DFT results

crystal; symmetry; functional; result
La3Ag3Au2; P-62m; r²SCAN; "11 component of the elastic stiffness tensor in Voigt notation 92.0 GPa; 12 component of the elastic stiffness tensor in Voigt notation 49.1 GPa; 13 component of the elastic stiffness tensor in Voigt notation 58.0 GPa; 33 component of the elastic stiffness tensor in Voigt notation 93.5 GPa; 44 component of the elastic stiffness tensor in Voigt notation 24.1 GPa"
MgRuSb; Pnma; r²SCAN; "Ru quadrupolar coupling constant C_Q (absolute value) 33.5 MHz; highest NQR transition frequency for Ru 9.38 MHz; EFG V_zz (Sb) 16.0 ×10²¹ V/m²; quadrupole asymmetry parameter for antimony 0.40; Sb quadrupolar coupling constant C_Q (absolute value) 211 MHz; highest NQR transition frequency for Sb 61.4 MHz"